Computed values

- thermal ALD of NbSi2 on Si-terminated NbSi2(10-12) from NbH3Cp2, then SiH2I2, doses: 10 Pa for 2 s then 100 Pa for 10 s, with 5 s purges: a mean-field microkinetic model on RPBE//rev-vdW-DF2 (worse than guessing on published processes) (remark: this model missed its lab check; the model has no sink for the precursor's carbon, so any that stays limits growth; saturation is unsure, as dense layers rebuild the surface; no growth of NbSi2; that may be false, as this functional puts deposition too far uphill) net growth per cycle (GPC) of Nb at 100 °C 0.00 atoms/nm², net growth per cycle (GPC) of Si at 100 °C 0.00 atoms/nm², net growth per cycle (GPC) of Nb at 200 °C -0.024 atoms/nm², net growth per cycle (GPC) of Si at 200 °C -0.048 atoms/nm², net growth per cycle (GPC) of Nb at 300 °C 0.00 atoms/nm², net growth per cycle (GPC) of Si at 300 °C 0.00 atoms/nm²